Computed values

Y3IrNi2 [P4/mmm] was studied in DFT-r2SCAN, where its density equals 8.214 g/cm³, its mean distance to the nearest neighbour equals 2.927 Å, its lattice constant a equals 3.367 Å, its lattice constant c equals 10.28 Å and its mean distance from the Ir site to its 8 nearest neighbours equals 2.945 Å.
Ti3TaNb2Mo3Al3 [Cmm2] was studied in DFT-r2SCAN, where its density equals 7.423 g/cm³, its mean distance to the nearest neighbour equals 2.745 Å, its lattice constant a equals 4.624 Å, its lattice constant b equals 13.87 Å, its lattice constant c equals 6.133 Å and its mean distance from Nb to its 14 nearest neighbours equals 2.966 Å.
Within DFT-PBEsol, TiCuAu [I4mm] is found to have a density of 11.59 g/cm³, a mean distance to the nearest neighbour of 2.675 Å, a lattice constant a of 3.278 Å, a lattice constant c of 8.222 Å and a mean distance from the Cu site to its 14 nearest neighbours of 2.862 Å.
Within r2SCAN+D3(BJ), ordered P2Se0.25S0.75 [Cm] is found to have a density of 2.936 g/cm³, a mean distance to the nearest neighbour of 2.202 Å, a lattice constant a of 10.52 Å, a lattice constant b of 6.562 Å, a lattice constant c of 7.547 Å and a β of the conventional cell of 113.4 °.
Within DFT-r2SCAN, TiV5C4N2 [C2] is found to have a density of 5.827 g/cm³, a mean distance to the nearest neighbour of 2.027 Å, a lattice constant a of 5.089 Å, a lattice constant b of 8.835 Å, a lattice constant c of 5.091 Å and a β of the conventional cell of 109.5 °.
Within DFT-r2SCAN, Fe4PdPt3 [C222] is found to have a density of 13.65 g/cm³, a mean distance to the nearest neighbour of 2.660 Å, a lattice constant a of 5.326 Å, a lattice constant b of 7.849 Å, a lattice constant c of 5.323 Å and a mean distance from Pt to its 12 nearest neighbours of 2.701 Å.
ordered AlTa0.5Nb0.5S4 [Immm] was studied in DFT-r2SCAN, where its density equals 4.060 g/cm³, its mean distance to the nearest neighbour equals 2.371 Å, its lattice constant a equals 6.929 Å, its lattice constant b equals 8.049 Å, its lattice constant c equals 8.571 Å and its mean distance from the S site to its 3 nearest neighbours equals 2.427 Å.
HfAlSe [P4/nmm] was studied in DFT-r2SCAN, where its density equals 8.145 g/cm³, its mean distance to the nearest neighbour equals 2.706 Å, its lattice constant a equals 3.675 Å, its lattice constant c equals 8.587 Å and its mean distance from the Al site to its 4 nearest neighbours equals 2.599 Å.